Calculations on a 2D sheet of Cd2ZnCl6 (strained +1.2% along both in-plane axes) with r2SCAN+D3(BJ) yield an electron affinity χ of 3.18 eV. With DFT (PBE), we obtain for K2NiF4-type Ba2RuO4 in I4/mmm (ε_[100] = -1%, uniaxial) a volume per atom of 15.8 Å³ per atom.